Simulation summary

Calculations on a magnesium–magnesium defect pair (Mg_Ti–Mg_Ti) in rutile (titanium dioxide) (charge -1, spin 1/2, about C1 symmetry, nucleus: O with 1 O at 1.32 Å, 1 Mg at 2.07 Å and 1 Ti at 2.16 Å, with the most spin) with PBEsol on HSE06 geometries (remark: this charge is never the stable one) yield a ¹⁷O A_iso of -19.6 MHz, an A_dip(¹⁷O) (A∥ = A_iso + 2A_dip) of -70.0 MHz and a net spin within the atom's Voronoi cell of 0.415 electrons.
With DFT (r2SCAN), we obtain for a free-standing 2.05 nm diameter [0001] nanowire of MoP (molybdenum phosphide) in P-6m2 (73 atoms per repeat, as Mo37P36) (remark: magnetic here, unlike the bulk, perhaps spuriously; functionals differ widely on its moments; its moments gain little, and may vanish with more k-points) a highest atom-resolved magnetic moment of 0.17 Bohr magnetons, a minimum local magnetic moment (negative if antiparallel to the largest) of -0.14 Bohr magnetons and a sum of local magnetic moments per 73-atom cell of 0.20 Bohr magnetons.
With DD-r2SCAN, we obtain for substitutional vanadium on the lanthanum site in hexagonal lanthanum oxide (net spin 2 μB at charge 0 and 3 μB at charge -1) (remark: such values missed their lab check) a vertical absorption energy for exciting an electron from the defect at charge -1 to the conduction band of 3.77 eV.
With rev-vdW-DF2, we obtain for CH₂NC* dissociation to CH₂* + CN* on Mo₅Si₃(110)-Si (remark: this method missed its lab check) an activation energy from the adsorbed reactant of 1.17 eV.
Calculations on the gas-phase abstraction MoOCl3 + SiCl3 → MoOCl2 + SiCl4 with CCSD(T)//ωB97X-D3(BJ) (remark: the same calculation in ωB97M-V missed its lab check on transition metals' reaction enthalpies) yield a heat of reaction ΔH at 298 K of -139.7 kJ mol⁻¹.
With HSE06 on r2SCAN geometries, we obtain for a Ga atom (neighbours O at 1.82, 1.92, 1.95, 2.00 and 2.02 Å; nearest metal Ga at 2.78 Å; 6.78 Å from the defect) at an O vacancy holding one H (charge 0; as H on metal; the missing O was bonded to 2 In, 1 Ga and 1 Zn; nearest metals Ga at 1.8 Å, Zn at 2.0 Å, In at 2.3 Å, In at 3.6 Å and In at 3.7 Å) in amorphous InGaZnO4 (cooled at 270 K/ps) (remark: not checked against measurements; a learned potential made the glass; this method's Ga and In couplings were 30 to 70% too small in two measured radicals; the isotropic part lacks core polarization; this form is never the stable one in HSE06) an isotropic ⁶⁹Ga hyperfine interaction A_iso of 67.4 MHz, a principal value of A(⁶⁹Ga) with the smallest magnitude of 63.9 MHz, an intermediate-magnitude principal component of the gallium-69 hyperfine interaction of 64.1 MHz and a largest-magnitude ⁶⁹Ga A-tensor principal component of 74.3 MHz.
With DLPNO-CCSD(T)/CBS//B3LYP-D4 plus ωB97M-V/SMD solvation, we obtain for aqueous Zr–N bond scission via acid hydrolysis with H₃O⁺ in a ZrF₃-NH₂ cluster representing the oxidized surface of zirconium nitride (3 further explicit waters, etchant at 1 mol/L, hydrolysis) (remark: this method missed its lab check; the change with temperature is unreliable; the metal has fewer neighbors than in many solids, so may react far more easily than its film; the metal may hold too few waters; ωB97M-V's barriers on metals are below measured ones) a log10 k (Eyring, per bond, k in s⁻¹, 80 °C, 1 M etchant) of 6.1 and a log10 k (Eyring, per bond, k in s⁻¹, 160 °C, 1 M etchant) of 7.5.
With rev-vdW-DF2, we obtain for CO adsorbed on Si-terminated TaSi2(10-12) precovered with 5.9 O per nm² (1.53 nm² cell) (remark: the surface itself rearranges) a net adsorbate charge (Bader partitioning of the electron density) of -0.42 e, a change in work function due to adsorption of 0.11 eV and a highest adsorbate normal-mode frequency (harmonic approximation) of 1928 1/cm.